Calculations on the Σ11 (995)/(-3 -3 13)[1-10] asymmetric tilt grain boundary in fcc Rh with DFT-r2SCAN (remark: a lower structure may exist; may depend on the cell's size) yield a shortest Rh–Rh interatomic distance of 2.37 Å.